{"compound": "tetragonal YMgGa3", "space_group": "I-4m2, no. 119", "method": "r²SCAN", "wavelength of the reflectance dip [nm]": 460, "R_min at the reflectivity dip [%]": 52}
{"compound": "tetragonal TlAg2GaTe4", "space_group": "I-4, no. 82", "method": "r²SCAN+rVV10", "Ga–Te nearest-neighbor distance [Å]": 2.63, "Ag–Te nearest-neighbor distance [Å]": 2.76, "Tl–Te nearest-neighbor distance [Å]": 2.87}